Calculated properties

B3LYP-D4/C-PCM with no outer waters run on [Co(C6H5N3)(H2O)5]²⁺(aq), octahedral, quartet, ligand bound by 1 ring N, protonated at ring N; ligand, in any protonation state: benzotriazole finished: r(Co–N_ring) = 2.103 Å, length of the shortest Co–OH₂ bond = 2.126 Å, length of the longest cobalt–water bond = 2.145 Å
B3LYP-D4/C-PCM with no outer waters run on aqueous [Co(C7H6N2)(H2O)5]²⁺, octahedral, quartet, ligand bound by 1 ring N, protonated at ring N; ligand, in any protonation state: benzimidazole finished: r(Co–N_ring) = 2.072 Å, length of the shortest Co–OH₂ bond = 2.128 Å, length of the longest cobalt–water bond = 2.159 Å